| formula | symmetry | system | theory | result |
|---|---|---|---|---|
| anti-CdI2-type Ti2O (10-11) surface | - | 11.4-Å-thick slab | r2SCAN meta-GGA | work function 3.48 eV |
| TeI | - | Cl substituting for I (2-fold site) in a sheet, 1 in 16 | HSE03 | electron affinity 4.52 eV |
| Te3Se | Im-3m | - | r2SCAN meta-GGA | energy of formation 0.13 eV per atom |
| Al2GaB3N6 | Cm | - | PET-OMat-S (machine-learned potential) | longitudinal speed of sound in a polycrystal 10.35 km/s; transverse speed of sound in a polycrystal 5.908 km/s; elastic Debye temperature 958.3 K |
| ZrSiC2 | P3m1 | - | DFT (PBEsol) | volume 13.1 Å³ per atom |
| AlP3O9 | Cc | - | PBE+D3 | computed band gap 5.69 eV |
| Ga2Te5 (100) surface | I4/m | 11.8-Å-thick slab | r2SCAN meta-GGA | electron affinity 4.45 eV |
| LiFe6Ge4 (0001) surface | R-3m | 19.1-Å-thick slab | DFT (PBEsol) | work function 4.90 eV |